DFT results

- InAl2N3 [Cm], +1.6% biaxial strain in the (100) plane, other dimensions held: DFT (PBE) electron effective mass m* 0.20 m_e
- ordered Cs₀.₂₅K₀.₇₅Cl [R3̄m, #166]: PBE+D3(BJ) electron effective mass m* 0.44 m_e